- elementary step SiI3* → SiI2* + I* on the Si-terminated (210) surface of HfSi (cell with b < c < a): harmonic transition-state theory on optB88-vdW//rev-vdW-DF2 (remark: the same calculation in rev-vdW-DF2 missed its lab check on barriers; further bonds break past the saddle) log10 of the reverse rate constant in s⁻¹ at 300 °C, per site at unit coverages 9.2
- elementary step SiHCl3* → SiHCl2* + Cl* on tetragonal MoSi2(112) (Si termination) with (CH3)3CN pre-adsorbed at 2.4 per nm², lateral cell area: 1.65 nm²: harmonic transition-state theory on rev-vdW-DF2 (remark: this method missed its lab check on clean surfaces' barriers; the layer rearranges into a higher form than its reference, and a lower one may exist; the barrier may be too low, as DFT didn't follow the whole path) log10 of the reverse rate constant in s⁻¹ at 300 °C, per site at unit coverages -7.9
- the reaction Ir(EtCp)(cod)* + O* → Ir(cyclo[CCH2CH2CHCHCH2CH2CH])(EtCp)* + OH* on Ir(111), cod: 1,5-cyclooctadiene: harmonic transition-state theory on optB88-vdW//rev-vdW-DF2 (remark: the same calculation in rev-vdW-DF2 missed its lab check on barriers; an adsorbate's ring lies on the surface, and has nearly left its metal; a lower path, on which other bonds change too, may exist) log10 of the reverse rate constant in s⁻¹ at 300 °C, per site at unit coverages -12.4
- the reaction H2* → 2 H* on Ni/Si-terminated NiSi(111) precovered with 6.9 Cl per nm², 1.16 nm² cell: harmonic transition-state theory on RPBE//rev-vdW-DF2 (remark: the layer rearranges into a higher form than its reference, and a lower one may exist; DFT didn't follow the whole path) log10 of the reverse rate constant in s⁻¹ at 300 °C, per site at unit coverages 9.1
- reaction Al(CH3)3I* + Cu* → Al(CH3)2I* + Cu(CH3)* on Al/Cu-terminated θ-CuAl2(101): harmonic transition-state theory on optB88-vdW//rev-vdW-DF2 (remark: the same calculation in rev-vdW-DF2 missed its lab check on barriers; an adsorbate has partly split; the saddle is only one stage's, and another may be higher; DFT didn't follow the whole path) log10 of the reverse rate constant in s⁻¹ at 300 °C, per site at unit coverages 6.0
- H transfer to the surface (SiHCl3* → SiCl3* + H*) on the Si-terminated Mo3Si(110) slab with a preadsorbed N layer of 11.8 atoms nm⁻², lateral cell area: 1.35 nm²: harmonic transition-state theory on optB88-vdW//rev-vdW-DF2 (remark: the same calculation in rev-vdW-DF2 missed its lab check on clean surfaces' barriers; the surface itself rearranges; the layer rearranges into a lower form than its reference; the layer rearranges into a higher form than its reference, and a lower one may exist; the layer has a lower arrangement that the search missed; counts from the reactant's rearranged layer; may include a further rebuilding of the surface) log10 of the reverse rate constant in s⁻¹ at 300 °C, per site at unit coverages -5.1
- Langmuir–Hinshelwood step WCl6* + Si* → WCl5* + SiCl* on Si-precovered (14.5 Si per nm²), Si-terminated tetragonal WSi2(112), lateral cell area: 1.24 nm²: harmonic transition-state theory on RPBE//rev-vdW-DF2 (remark: the surface itself rearranges; the layer rearranges into a lower form than its reference; the search may have missed a lower arrangement of the layer) log10 of the reverse rate constant in s⁻¹ at 300 °C, per site at unit coverages -5.0
- reaction SiH2Cl2* → SiH2Cl* + Cl* on Si-terminated IrSi(011) (axes b < a < c) precovered with 7.6 Si per nm², lateral cell area: 1.57 nm²: harmonic transition-state theory on optB88-vdW//rev-vdW-DF2 (remark: the same calculation in rev-vdW-DF2 missed its lab check on clean surfaces' barriers; the surface itself rearranges) log10 of the reverse rate constant in s⁻¹ at 300 °C, per site at unit coverages -0.4